Formula  Space group  Functional  Mean first-shell distance at the Mg site [angstrom]
monoclinic Mg1 Mn1 O2 Se2 Sr2  Cm, #8  r2SCAN  1.892